DFT results

[HISS] Ge dangling bond (backed by two Si and one Ge) with added SH near the interface of SiO2 on relaxed Si0.25Ge0.75(001), d_int = 1.4 Å (in Si0.25Ge0.75, from interface #1) (remark: one site in one model; shallow levels aren't counted; a lower structure may be missing; its depth differs with its charge): stable charge across the gap of Si0.25Ge0.75 = 0.00 e